DFT results

[HSE06+D3(BJ)] trigonal SnTe4Ti in #156 (remark: without LO-TO splitting): ω_max(Γ) = 268 cm⁻¹
[DFT (PBEsol)] tetragonal ordered Pd4Te0.5S0.5 in #81: density of states within about 0.4 eV of the Fermi energy = 0.525 states/eV per atom, arithmetic mean of the Voigt and Reuss shear moduli = 42.66 GPa, modulus of elasticity (Hill average) = 118.0 GPa, highest zone-center phonon frequency of the computed cell = 290.1 cm⁻¹, energy of mixing ΔE_mix (reference states: Pd4S and Pd4Te, both in space group P-421c) = 2.312 meV/atom, νH = 0.382
[SG4] Cu2SnTe3 in Imm2: calculated band gap = 0.00 eV
[DFT (PBEsol)] CsRbKP in F-43m: enthalpy of formation = -0.16 eV atom⁻¹